First-principles data

According to MEAM (force field), MnCoNi6 (space group Pmm2, no. 25) (uniaxially strained by +0.75% along [001]) has a volume of 11.2 Å³ per atom.
According to PET-OMat-S (machine-learned potential), Sc4CoAg3 (space group P4/mmm, no. 123) (uniaxially strained by +2.4% along [001]) has a volume of 19.1 Å³ per atom.
At the optB88-vdW level, HfZrTi6Ge4 (space group Amm2) shows a density of states N(E) averaged over approximately EF ± 0.4 eV of 0.982 states/eV per atom.
According to DFT-HSE06, ordered SrSe0.5Te0.5 (space group P4/nmm, no. 129) has a theoretical bandgap energy of 2.53 eV.
At the DFT-HSE06 level, Fe2InSi (space group P4/mmm, no. 123) (nonmagnetic calculation) (remark: doubtful: it includes the strain energy of another functional's geometry) shows an energy relative to the ferromagnetically initialized state of 444.4 meV per Fe atom.
At the mBEEF level, Ca2FePtO6 (space group R-3, no. 148) shows a density of states N(E) averaged over approximately EF ± 0.2 eV of 0.480 states/eV per atom, a spin polarization ratio near the Fermi energy of 63.09 % and a maximum local spin moment of 3.618 μ_B.
At the DFT-HSE06 level, Mg4Sc5Ni (space group P4/mmm) shows a K0 of 56 GPa.
At the DFT-HSE06 level, LuRbO2 (space group R-3m, no. 166) shows a volumetric mass density of 6.463 g/cm3, an average nearest-neighbor distance of 2.342 angstrom, a lattice parameter a of 3.451 angstrom, a c-axis lattice parameter of 21.85 angstrom and a Rb-site bond length averaged over the 2 nearest neighbours of 2.542 angstrom. Experiment gives it a density of 7.6 g/cm³ and a = 3.4, c = 19.1 Å (α-NaFeO2 type).